Computed values

Formula  Symmetry  Theory  Average volume per atom [Å³ per atom]
cubic AgLiMg₂  Fm3̄m  r²SCAN+rVV10  18.1